## amorphous indium-gallium oxide (1:5 In:Ga), O atom (bonded to 3 Ga; 2.94 Å from the defect) at an O vacancy holding one H (charge +1; as H on metal; the missing O was bonded to 4 Ga; nearest metals Ga at 1.9 Å, Ga at 2.2 Å, Ga at 2.3 Å, Ga at 2.5 Å and Ga at 3.3 Å)
HSE06 on r2SCAN geometries results
remark: such values missed their lab check; a learned potential made the glass
quadrupole coupling C_Q of ¹⁷O: 4.91 MHz

## first saddle point for aqueous hydrolysis of the Si-N bond of Si(NH2)2(OH)-NHSiH3, a cluster model of silicon nitride, by water, 4 further explicit waters, in pure water, associative path; at this point: Si-O forms
ωB97M-V/SMD//B3LYP-D4 results
Si-N Wiberg bond order (bond to the leaving group): 0.75
intrinsic atomic orbital charge on the central Si: 1.75 e
intrinsic atomic orbital charge on the leaving N: -1.19 e
Si-O Wiberg bond order (forming bond): 0.18

## TiSi2 (titanium disilicide) (Cmcm, No. 63), interstitial chlorine (Cl_i) diffusion, on the way Cl takes a site of Si and pushes that atom out
r2SCAN+rVV10 on rescaled r2SCAN geometries results
remark: not checked against measurements; one hop wasn't confirmed by a DFT saddle, so a barrier may be higher; reaching this path from the most stable site may cost more
migration barrier for diffusion within the (010) plane (without zero-point energy): 0.94 eV
migration barrier for diffusion within the (010) plane (with zero-point energy from r2SCAN): 0.90 eV

## hydroxylated monoclinic HfO2(-111) surface (2.3 terminal OH/nm², 2.3 bridging OH/nm²), C atom (in C5H6HfO; bonded to H, 2 C and Hf; one of 5 alike) of the adsorbed product of the step (O)2Hf(C5H5)(NMe2)* + H2O → (O)2Hf(C5H5)(OH)* + HNMe2 (earlier: HfCp(NMe2)3 binds at O-H and loses NMe2 as HNMe2, then the grafted group loses NMe2 as HNMe2 to another O-H), coverage 0.76 per nm²
PBEsol ΔSCF on r2SCAN+rVV10 geometries results
remark: not checked against measurements; the product may have lower forms
core-level C 1s binding-energy shift (relative to C bonded to H, 2 C and Hf in gaseous HfCp(NMe2)3): -0.21 eV

## diamond cubic Si (Fd-3m), Pt on Si's site, charge +1, 1 unpaired electron
PBEsol (partly with r2SCAN force constants) + T-matrix results
remark: not checked against measurements; leaves out scattering by the defect's spin or reorientation; rough, as its electronic state depends on the k-points
lowest resonant phonon-scattering frequency (sharp or broad, from the scattering phase shifts): 1.7 THz

## interstitial Au in organosilicate glass (SiCOH) with a methyl-to-Si ratio of 1, Fermi level at mid-gap
r²SCAN results
remark: not checked against measurements; the glass is a bond-switching model
most stable charge state: 0.00 e

## LiF (bulk) (Fm-3m), etch reaction LiF(s) + 2 NMe3(g) → LiF(NMe3)2(g)
r2SCAN+rVV10 results
overall reaction energy per atom removed: 1.34 eV

## α-aluminum oxide, nickel interstitial (Ni_i), charge -1, spin 1/2, about C1 symmetry, nucleus: Al with 5 O at 1.83 to 2.07 Å and 1 Ni at 2.28 Å, 2.28 Å from the atom with the most spin
PBEsol on HSE06 geometries results
remark: this charge is never the stable one; the isotropic part lacks core polarization
isotropic ²⁷Al hyperfine coupling a: 307 MHz
axial ²⁷Al hyperfine coupling b (A∥ = a + 2b): 7.45 MHz

## amorphous indium-gallium oxide (1:1 In:Ga), metal with the most spin at an O vacancy holding one H (charge 0; with one electron trapped on metals)
r²SCAN results
remark: not checked against measurements; a learned potential made the glass; this method's Ga and In couplings were 30 to 70% too small in two measured radicals; the isotropic part lacks core polarization; such forms are almost never the stable ones; some sites may ionize in a larger cell; some sites have a separate and much higher structure than the next lower charge's
isotropic ¹¹⁵In hyperfine coupling (mean over 7 sites where that is In): 5556 MHz
isotropic ¹¹⁵In hyperfine coupling (lowest of 7 sites where that is In): 2786 MHz
isotropic ¹¹⁵In hyperfine coupling (highest of 7 sites where that is In): 7643 MHz
scatter (1σ) of the isotropic ¹¹⁵In hyperfine coupling (over 7 sites where that is In): 1949 MHz
isotropic ¹¹⁵In hyperfine coupling (mean over the 3 sites where it's bonded to 3 O): 5062 MHz
isotropic ¹¹⁵In hyperfine coupling (mean over the 4 sites where it's bonded to 4 O): 5927 MHz

## reaction Co(iPr-amd)* + H* → Co* + HiPr-amd* on Co/Si-terminated CoSi2(110), HiPr-amd: N,N'-diisopropylacetamidine, iPr-amd: N,N'-diisopropylacetamidinate
r2SCAN+rVV10//rev-vdW-DF2 results
remark: this method puts whole depositions too far uphill
reaction energy (each species adsorbed separately): -0.21 eV

## gaseous InMe2(NMe2), name: (dimethylamido)dimethylindium
binary-encounter-Bethe (BEB) theory on G0W0 levels//ωB97X-D3(BJ) results
remark: not checked against measurements
total electron-impact ionization cross section at 8 eV: 0.0469 Å²
total electron-impact ionization cross section at 10 eV: 0.529 Å²
total electron-impact ionization cross section at 12 eV: 1.43 Å²
total electron-impact ionization cross section at 15 eV: 3.43 Å²
total electron-impact ionization cross section at 20 eV: 7.89 Å²
total electron-impact ionization cross section at 30 eV: 14.2 Å²

## solution-phase equilibrium C3H6O3 + [Zr(OH)2(H2O)6]²⁺ ⇌ [Zr(C3H4O3)(H2O)6]²⁺ + 2 H2O (solvent: water), ligand, in any protonation state: L-lactate
r2SCAN-D4/SMD//B3LYP-D4 with no outer waters results
remark: not checked against measurements, and ωB97M-V/SMD's mean absolute error on binding constants is 9.3 log units
log10 of the equilibrium constant at 25 °C: 5.7

## (Mg, Mo)-codoped t-ZrO2 (P42/nmc) with dopants on 6.25% and 6.25% of cation sites, respectively, stress-free, one quasi-random Zr28Mg2Mo2O64 cell
r2SCAN+rVV10 results
effective coordination number of O: 3.1
mean bond length of O: 2.104 Å

## an antiparallel bilayer of PtS2 sliding from AbC AcB to AbC BaC stacking, under a vertical pressure of 4 GPa, sites lettered from the bottom, anions in capitals
optB86b-vdW results
remark: not checked against measurements
peak interlayer shear stress: 1275 MPa

## a single Pt adatom on Ti(0001) under 1.5% of biaxial compression
PBEsol results
remark: not checked against measurements; the program warned about an electronic state
hopping diffusion barrier in the easiest direction: 0.274 eV

## OH-terminated anatase TiO2(001) (4.7 terminal OH nm⁻²), Ti atom (in F2HOTi; bonded to 2 F and O, and to 2 O of the surface) of the adsorbed product of the step O-TiF3* + H2O → O-TiF2(OH)* + HF (earlier: TiF4 binds at O-H and loses F as HF), coverage 0.78 per nm²
r2SCAN ΔSCF on r2SCAN+rVV10 geometries results
remark: its lab check passed, but had no case like this; the real surface's full reconstruction is left out; the product may have lower forms; less sure, as electrons probably drifted into a level that the hole pulls down; less sure for a transition metal in a compound
core-level Ti 2p3/2 binding-energy shift (relative to the substrate's own line): 0.34 eV
final-state (screening) part of the Ti 2p3/2 shift (relative to the substrate's own line): 0.81 eV

## bixbyite indium(III) oxide, molybdenum substitutional on indium complexed with the fluorine interstitial (Mo_In–F_i), charge +1, spin 1/2, on the In site with 6 O at a mean 2.19 Å, about C1 symmetry, nucleus: In with 6 O at 2.16 to 2.25 Å, 3.42 Å from the atom with the most spin
DD-PBE0 on HSE06 geometries results
remark: the isotropic part lacks core polarization
isotropic ¹¹⁵In hyperfine coupling a: 146 MHz
axial ¹¹⁵In hyperfine coupling b (A∥ = a + 2b): 2.27 MHz

## interstitial H in amorphous In-Sn oxide (In:Sn = 1:1), charge -1, as a hydroxyl whose O is bonded to In at 2.07 Å, Sn at 2.20 Å, with the next O 1.65 Å from H
r²SCAN results
remark: a learned potential made the glass; this method's wavenumbers just missed their lab check
harmonic O-H stretch wavenumber: 3210 cm-1
O-H bond length: 0.988 Å
Bader charge of H: 0.61 e

## Ru(0001) with hcp-site O at one-quarter-monolayer coverage in a (2×2) arrangement, band of the in-plane vibration of H bonded to three Ru (the higher in wavenumber of 2 such; one mode per cell) at the reacting site after the step Pt(MeCp)Me3 → C9H15Pt* + H* (Pt(MeCp)Me3 dissociates at a C-H bond of the ring's methyl), 1.0 nm² cell
rev-vdW-DF2 results
remark: not checked against measurements; the product may have lower forms
infrared intensity (per cell, field normal to the surface): 0.0 km/mol

## bcc Mo Σ3 (111)[1-10] symmetric tilt grain boundary containing Rh solute, one solute atom per 0.69 nm²
RPBE results
remark: the same calculation in r2SCAN missed its lab check
segregation energy from a substitutional site in bulk Mo (negative if bound) (most stable site): -1.24 eV

## OH-terminated α-cristobalite SiO2(101), 4.9 single SiOH/nm², reaction O-Ni(acac)* + HCOOH → O-Ni(O2CH)* + Hacac (co-reactant's ligand exchange; following O-H* + Ni(acac)2 → O-Ni(acac)* + Hacac; the grafted Ni is bonded to one O and one OH of the surface), 1.63 nm² cell
ωB97M-V//r2SCAN+rVV10 results
remark: r2SCAN+rVV10 missed its lab check on barriers
activation barrier (from the adsorbed state): 0.87 eV
transition-state energy (relative to the separated reactants): -0.29 eV
reverse barrier (from the adsorbed products): 0.16 eV
overall barrier (largest rise from any state to a later one, desorption included): 1.95 eV

## a-CaMgSi2O6, reaction Mg-O + HF → Mg-F + H-O of one molecule with one Mg-O bond, at one 1.91 Å bond picked for a low product, with the attacked Mg bonded to 5 O, and the leaving O to 1 Si, 1 Mg and 1 Ca at angles of 98° and 123° to the bond
r2SCAN+rVV10 results
remark: this method missed its lab check on reaction energies; a learned potential made the glass; other bonds change too; the search is unsure in glasses with a metal; the molecule falls apart with no barrier; the attacked bond doesn't fully break
free energy of reaction (each gas at 1 bar, 25 °C): -1.37 eV
free energy of reaction (each gas at 1 bar, 400 °C): -0.79 eV
free energy of reaction (each gas at 1 bar, 900 °C): -0.05 eV

## polar orthorhombic (Pca21) ZrO2 with Ti on 12.5% of the cation sites, (001) film at 0% biaxial strain, one quasi-random Zr28Ti4O64 cell, uniform polarization reversal through the tetragonal structure
LDA results
remark: not checked against measurements
switching barrier: 42.4 meV per formula unit
energy of the reversed state relative to the start, with the dopants left in place: 2.6 meV per formula unit
spontaneous polarization (half the charge switched along c): 57.5 μC/cm²

## amorphous indium-zinc oxide (1:2 In:Zn), Zn atom (bonded to 3 O and 1 H; to 4 O without the defect; 1.63 Å from the defect) at an O vacancy holding one H (charge -1; as H on metal; the missing O was bonded to 3 Zn; nearest metals Zn at 1.7 Å, Zn at 1.7 Å, Zn at 2.8 Å, Zn at 3.1 Å and In at 3.1 Å)
r²SCAN results
remark: such values missed their lab check; a learned potential made the glass; it may ionize in a larger cell; metals trap two of the electrons, and in HSE06 such forms are almost never as stable as charge +1; includes a lasting rearrangement of the glass
quadrupole coupling C_Q of ⁶⁷Zn: 9.5 MHz
field-gradient asymmetry η: 0.18

## fluorinated m-HfO2(-111) with 18.3 F/nm², reaction HfBr* + F* + SiBr4(g) → HfBr2* + SiFBr3(g) at a top Hf atom (originally bonded to 6 F; already out on the surface, 6.3 Å from its lattice site), in a rebuilt form of the surface, 1.31 nm² cell
rev-vdW-DF2//r2SCAN+rVV10 results
remark: not checked against measurements; the surface has many rebuilt forms, and lower ones may exist; the surface is metastable, as it has a lower form
reaction energy of the ligand's uptake: -0.19 eV

## HCN(ads) → CH(ads) + N(ads) on Al-terminated Ni2Al3(10-11)
r2SCAN+rVV10//rev-vdW-DF2 results
remark: not checked against measurements
reaction energy (each species adsorbed separately): -2.31 eV

## Ga vacancy near the SiO2 interface on both polar faces of GaN, 0.6 Å into the GaN from interface 1, the Ga face, (0001), of GaN against SiO2, at a site bonded to 3 N + 1 O
HSE06 results
remark: one site in one model; shallow levels aren't counted; a nearby site is lower; a lower state of another sort isn't counted; includes a wider rearrangement of the stack
stable charge with the Fermi level at the VBM of GaN: 3 e
stable charge with the Fermi level at the CBM of GaN: -3 e

## interfacial B in the Cu(111)/N-TaN(0001) coincidence interface (N-terminated TaN, WC structure type), one solute atom per 0.66 nm², matched at 4:3 surface cells, rotated by 30°, TaN strained by -0.6% and -0.6%
PBEsol results
remark: the same calculation in r2SCAN missed its lab check; an idealized interface, with no sites tried inside the TaN; the fracture surfaces are metastable
Rice-Wang change in the work of separation per solute atom (negative if embrittling) (solute on the Cu fracture surface): 1.18 eV

## Cl diffusion along the Σ5 (310)[001] symmetric tilt grain boundary in bcc W
r²SCAN results
remark: this method missed its lab check
activation energy including any defect formation (along [001]): 1.33 eV
activation energy including any defect formation (along [1-30]): 1.33 eV
activation energy in the easiest direction minus the bulk's: -2.65 eV
activation energy in the easiest direction minus the bulk's, plus the segregation energy: -4.83 eV

## aqueous conversion of [Ru(C2H8N2)3]³⁺ (octahedral, doublet, ligand bound by 6 amine N) to [Ru(C2H8N2)2(C2H9N2)(OH)]³⁺ (octahedral, doublet, ligand bound by 5 amine N, protonated at amine N), balanced by liquid water; ligand, in any protonation state: ethylenediamine
r2SCAN-D4/SMD//B3LYP-D4 with no outer waters results
remark: not checked against measurements
standard Gibbs energy change at 25 °C: 19.2 kJ/mol

## clean AlN(10-10) surface, ordered monolayer of the alcohol C10H5F17O (R-OH → RO* + H*, R = 1H,1H,2H,2H-perfluorodecyl, H* on a surface anion), 3.24 molecules per nm², 1 per cell
r2SCAN+rVV10 on rev-vdW-DF2 geometries results
remark: this kind of calculation missed its lab check; such changes were mostly too negative
change in work function on coating (the step in the vacuum level, with no band bending): 1.77 eV

## Mo2C (Pbcn), Li on Mo's site, rich limits set by the pure elements or spontaneous vacancies, ignoring other compounds
r²SCAN results
remark: not checked against measurements
solution energy (Mo-rich, Li from bulk Li): 0.60 eV
solution energy (C-rich, Li from bulk Li): 0.35 eV